Calculated properties

At the r2SCAN+rVV10 level, ordered PbS0.2Te0.8 in Imm2 (remark: doubtful: it includes the strain energy of another functional's geometry) shows a formation energy of -0.52 eV/atom.